Calculations on P21/c HfO2 with 6.25% of the cations replaced by Sc and 6.25% by V (zero external stress, random alloy modelled by one Hf28Sc2V2O64 SQS) with r2SCAN+rVV10 (remark: not checked against measurements) yield a bulk modulus (Voigt–Reuss–Hill average) of 168 GPa and a Hill average of the shear modulus, μH of 88 GPa.
With r2SCAN+rVV10, we obtain for Sc/V co-substituted Pca2₁ HfO2 (Sc on 3.12% of cation sites, V on 3.12% of cation sites) (zero external stress, random alloy modelled by one Hf30ScVO64 SQS) (remark: not checked against measurements) a bulk modulus (Voigt–Reuss–Hill average) of 205 GPa and a Hill average of the shear modulus, μH of 112 GPa.
With LDA, we obtain for polar orthorhombic (Pca21) HfO2 with Ba on 6.25% of the cation sites and Nb on 12.5% of the cation sites (stress-free, one quasi-random Hf26Nb4Ba2O64 cell) (remark: not checked against measurements) a bulk modulus (Voigt–Reuss–Hill average) of 208 GPa and a Hill average of the shear modulus, μH of 102 GPa.
Calculations on La/V co-substituted Pca2₁ Hf0.5Zr0.5O2 (La on 9.38% of cation sites, V on 9.38% of cation sites) (zero external stress, random alloy modelled by one Hf13Zr13La3V3O64 SQS) with r2SCAN+rVV10 (remark: not checked against measurements; the polar phase is strongly distorted; uncertain, as one strain is very soft) yield a bulk modulus (Voigt–Reuss–Hill average) of 141 GPa and a Hill average of the shear modulus, μH of 59 GPa.